Calculated properties

Task: estimate the PBEsol ΔSCF on r2SCAN+rVV10 geometries result for a surface Hf atom (bonded to 6 O; 2.3 Å below the adsorbate-free surface's top heavy atom) beside intact adsorbed Hf(NMe2)4 on hydroxylated monoclinic HfO2(-111), with 2.3 terminal OH, 2.3 bridging OH and 2.3 H2O per nm² (coverage 0.76 per nm²) (remark: its lab check passed, but had no case like this; its calibration, in a metal, may not carry over; at best metastable, as a reacted form is lower; a bond of the surface opens; less sure for a transition metal in a compound).
Answer: Hf 4f7/2 core ionization energy (relative to the vacuum level of the surface with no adsorbate, calibrated using one experimental peak) 20.56 eV